Calculations on the product complex of the gas-phase ligand exchange Mo(CH2CHCH2)Cp(CO)2 + GeH4 → MoHCp(CO)2 + GeH3CH2CHCH2 (singlet) with PW6B95-D3(BJ)//ωB97X-D3(BJ) (remark: not checked against measurements) yield an enthalpy at 298 K relative to the separated reactants of 26.5 kJ/mol. Calculations on the reactant complex of the gas-phase protolysis TaH3Cp2 + CH3C(O)OH → TaH3(CH3C(O)O)Cp + CpH (singlet spin state) with PW6B95-D3(BJ)//ωB97X-D3(BJ) (remark: not checked against measurements) yield an enthalpy at 298 K relative to the separated reactants of -37.1 kJ/mol. With r2SCAN-D4//ωB97X-D3(BJ), we obtain for an intermediate minimum on the potential energy surface for the gas-phase ligand exchange MoH(O)2Br + AlH3 → MoH2(O)2 + AlH2Br (S = 0, its only reacting bonds being the original Mo–Br and the newly formed Mo–H) (remark: not checked against measurements) an enthalpy at 298 K relative to the separated reactants of -166.0 kJ/mol. Calculations on the reactant complex of the gas-phase protolysis Ga(CH3O)F2 + CH3OH → Ga(CH3O)2F + HF (singlet) with r2SCAN-D4//ωB97X-D3(BJ) (remark: not checked against measurements) yield an enthalpy at 298 K relative to the separated reactants of -106.0 kJ/mol.